DFT results

| Formula | Symmetry | Case | Method | Remark | Result |
|---|---|---|---|---|---|
| Co2 Fe3 Rh1 | Pmma | - | MACE-MPA-0 (machine-learned potential) | without LO-TO splitting | top optical phonon 281 cm⁻¹ |
| B1 Ga1 N2 | R3m | - | MS2 | - | theoretical band gap 2.9 eV |
| TiSi3O8 | R3m | at 1.5 GPa | PET-OMat-S (machine-learned potential) | - | volume 19 Å³ per atom |
| α-Bi2SeO5 | - | - | r2SCAN+D3(BJ) | - | longest distance from O to its first shell of neighbours 2.438 Å |
| ordered CdTe0.75Se0.25 | P-43m | +1.8% shear strain between [001] and [110] | PBEsol | - | mean electron mass 0.05 electron masses |
| germanium selenide | - | 2D form, +1.5% biaxial strain in its plane | HSE06 | - | theoretical smallest direct gap 1.671 eV |
| In1 N3 Y2 | P-3m1 | +2% uniaxial strain along [0001], other dimensions held | HSE06@PBE | - | theoretical band gap 1.7 eV |
| Br3 Cs1 Cu2 | Cmcm | -0.5% uniaxial strain along [010] | PBEsol | - | hole mass (harmonic mean over directions) 1.582 m_e; energy relative to the unstrained cell 0.034 meV/atom; uniaxial stress, positive in tension -0.051 GPa |
| alpha-germanium telluride | R3m | at 3 GPa | SevenNet-l3i5 (machine-learned potential) | - | lowest optical phonon at the zone centre (negative if imaginary) 75.26 cm⁻¹ |
| B2 lithium auride | - | - | r2SCAN | doubtful | mean Fermi velocity 11.83 10⁵ m/s |
| YBiTeSe | R3m | - | SevenNet-l3i5 (machine-learned potential) | - | volume 30 Å³ per atom |
| ordered In0.25Ga0.75N | P3m1 | -0.5% biaxial strain in the (0001) plane | PET-OMAD-S (machine-learned potential) | - | volume 12 Å³ per atom |